GeSi₈C [R3m, #160] / HSE06 / elastic constant C33: 242.8 GPa / elastic constant C44: 64.87 GPa / Poisson's ratio (Hill average): 0.231 / Vickers hardness (empirical estimate): 10.22 GPa / longitudinal speed of sound in a polycrystal: 8.319 km/s / transverse speed of sound in a polycrystal: 4.919 km/s
Zr₂In [P6₃/mmc, #194] / GAM / elastic constant C33: 214.3 GPa / elastic constant C44: 51.61 GPa / Poisson's ratio (Hill average): 0.253 / longitudinal speed of sound in a polycrystal: 4.977 km/s / transverse speed of sound in a polycrystal: 2.862 km/s / elastic Debye temperature: 333.4 K
AgHfSb [P4/nmm, #129] / PBEsol / elastic constant C33: 172.6 GPa / elastic constant C44: 11.46 GPa / Poisson's ratio (Hill average): 0.401 / longitudinal speed of sound in a polycrystal: 3.122 km/s / transverse speed of sound in a polycrystal: 1.267 km/s / elastic Debye temperature: 153.0 K
Hf₄AgCu [P4/mmm, #123] / HSE06 / elastic constant C33: 157.4 GPa / elastic constant C44: 71.50 GPa / Poisson's ratio (Hill average): 0.284 / longitudinal speed of sound in a polycrystal: 3.964 km/s / transverse speed of sound in a polycrystal: 2.178 km/s / elastic Debye temperature: 266.7 K
Y₂LuAlO [P4/mmm, #123] / PBEsol / elastic constant C33: 185.8 GPa / elastic constant C44: 58.65 GPa / Poisson's ratio (Hill average): 0.244 / longitudinal speed of sound in a polycrystal: 5.044 km/s / transverse speed of sound in a polycrystal: 2.933 km/s / elastic Debye temperature: 357.4 K
HfScB₄ [P6/mmm, #191], 1:1 superlattice / PBEsol / elastic constant C33: 413.3 GPa / elastic constant C44: 232.5 GPa / Drude plasma energy (mean over directions): 5.451 eV / Drude plasma energy (in the basal plane): 5.490 eV / Drude plasma energy (along c): 5.372 eV / resistivity times mean free path, ρλ (mean over directions): 11.87 10⁻¹⁶ Ω m²
Cr₃MnSn₂ [P4mm, #99] / vdW-DF2 / elastic constant C33: 184.2 GPa / elastic constant C44: 61.59 GPa / Poisson's ratio (Hill average): 0.326 / longitudinal speed of sound in a polycrystal: 5.136 km/s / transverse speed of sound in a polycrystal: 2.610 km/s / elastic Debye temperature: 350.4 K
Mo₂NiSi₂ [P4/mbm, #127] / PBEsol / elastic constant C33: 294.8 GPa / elastic constant C44: 134.7 GPa / Poisson's ratio (Hill average): 0.320 / longitudinal speed of sound in a polycrystal: 6.856 km/s / transverse speed of sound in a polycrystal: 3.530 km/s / elastic Debye temperature: 498.9 K
CaIr₂SiP [I4mm, #107] / HSE06 / elastic constant C33: 258.3 GPa / elastic constant C44: 101.9 GPa / Poisson's ratio (Hill average): 0.224 / longitudinal speed of sound in a polycrystal: 5.644 km/s / transverse speed of sound in a polycrystal: 3.366 km/s / elastic Debye temperature: 439.9 K
TiSn3S6Se2 [R-3m] / PBEsol / elastic constant C33: 87.31 GPa / elastic constant C44: 24.32 GPa / Poisson's ratio (Hill average): 0.254 / longitudinal speed of sound in a polycrystal: 3.983 km/s / transverse speed of sound in a polycrystal: 2.287 km/s / elastic Debye temperature: 265.3 K
LiCa₂SbO [P4/mmm, #123] / PBEsol / elastic constant C33: 96.52 GPa / elastic constant C44: 55.58 GPa / Poisson's ratio (Hill average): 0.186 / longitudinal speed of sound in a polycrystal: 5.697 km/s / transverse speed of sound in a polycrystal: 3.539 km/s / elastic Debye temperature: 432.5 K
TiSn₂S₆ [P3̄1m, #162] / HSE06+D3(BJ) / elastic constant C33: 43.09 GPa / elastic constant C44: 13.72 GPa / Poisson's ratio (Hill average): 0.245
Ti3S2Se3Te [P3m1] / r2SCAN+rVV10 / elastic constant C33: 41.26 GPa / elastic constant C44: 13.05 GPa / Poisson's ratio (Hill average): 0.225
Ca2RhZn3 [R-3m] / HSE06 / elastic constant C33: 118.2 GPa / elastic constant C44: 27.82 GPa / Poisson's ratio (Hill average): 0.314 / longitudinal speed of sound in a polycrystal: 4.356 km/s / transverse speed of sound in a polycrystal: 2.270 km/s / elastic Debye temperature: 282.4 K
Ti₂Se₃ [R3̄c, #167] / PBEsol / elastic constant C33: 154.6 GPa / elastic constant C44: 69.49 GPa / Poisson's ratio (Hill average): 0.263 / longitudinal speed of sound in a polycrystal: 5.278 km/s / transverse speed of sound in a polycrystal: 2.995 km/s / elastic Debye temperature: 366.6 K
PdCo3Si4 [R3] / r2SCAN / elastic constant C33: 368.4 GPa / elastic constant C44: 87.38 GPa / Poisson's ratio (Hill average): 0.316 / longitudinal speed of sound in a polycrystal: 6.962 km/s / transverse speed of sound in a polycrystal: 3.612 km/s / elastic Debye temperature: 535.0 K